| Compound | Space group | System | Theory | Remark | Result |
|---|---|---|---|---|---|
| HfZrTa2Ge2 | I4mm | - | WC | - | density of states within about 0.2 eV of the Fermi level 0.464 states/eV per atom |
| La3YO | Pm-3m, cubic | at 1 GPa | AM05+SOC | - | density of states within about 0.2 eV of the Fermi level 0.873 states/eV per atom |
| Zr4CN3 | R-3m | at 9 GPa | HSE06 | without LO-TO splitting | top optical phonon 636 cm⁻¹ |
| Mg2Pd3Sb | P-3m1 | - | vdW-DF | - | volume 18.0 Å³ per atom |
| germanium carbide | R-3m, rhombohedral | +1.5% biaxial strain in the (10-10) plane | HSE06 | - | calculated band gap 1.10 eV |
| CsRbTe | P4_2/mmc, tetragonal | - | PET-OMAD-S (machine-learned potential) | without LO-TO splitting | top optical phonon 84 cm⁻¹ |
| Cu4S3O | I-42m, tetragonal | at 5 GPa | PET-MAD-S 1.6 (machine-learned potential) | without LO-TO splitting | top optical phonon 434 cm⁻¹ |
| Hf3TaC4 | Cmmm, orthorhombic | - | HSE06 | - | lowest optical phonon at the zone centre (negative if imaginary) 117.3 cm⁻¹ |
| KBaAs | P63/mmc | - | HSE06 | - | calculated band gap 1.15 eV |
| C15 TaCr2 | - | - | optB88-vdW | - | calculated band gap 0.00 eV |
| MgS2 | Pa-3, cubic | -2% biaxial strain in the (001) plane | GW (G0W0@r²SCAN) | - | calculated band gap 4.26 eV |
| AlBAsSb | Pmm2, orthorhombic | +3% uniaxial strain along [001] | r²SCAN | - | density of states within about 0.2 eV of the Fermi level 0.052 states/eV per atom; energy relative to the unstrained cell 7.723 meV/atom; uniaxial stress, positive in tension 4.005 GPa |
| YZrIr2Al | I-4m2, tetragonal | -2.4% uniaxial strain along [001] | HSE06 | - | calculated band gap 0.00 eV |
| zincblende beryllium telluride | - | -0.75% uniaxial strain along [110] | PET-OMat-S (machine-learned potential) | - | energy relative to the unstrained cell 0.473 meV/atom; uniaxial stress, positive in tension -0.831 GPa |
| SnGeSe4 | Cmmm | - | r²SCAN | - | density 5.438 g/cm³; mean distance to the nearest neighbour 2.592 Å; lattice constant a 8.938 Å; lattice constant b 8.974 Å; lattice constant c 3.862 Å; mean distance from the Se site to its 3 nearest neighbours 2.645 Å |
| Rh2CdGa3 | Fmmm, orthorhombic | - | PBEsol | - | bulk modulus 125 GPa |